Simulation summary

1. amorphous InGaZnO4 of low density (5.24 g/cm³), O atom (neighbours In at 2.07 Å (which has 4 O), Ga at 2.07 Å (5 O), Zn at 2.09 Å (4 O), Zn at 2.13 Å (3 O); 2.93 Å from the defect) at an O vacancy (charge +1; the missing O was bonded to 1 In and 2 Zn; nearest metals Zn at 1.7 Å, In at 2.2 Å, Zn at 2.3 Å, Zn at 3.7 Å and In at 4.0 Å): HSE06 on r2SCAN geometries (remark: a learned potential made the glass; this form is never the stable one in HSE06) net s spin on the atom (in its PAW sphere) 0.003 electrons, net p spin on the atom (in its PAW sphere) 0.037 electrons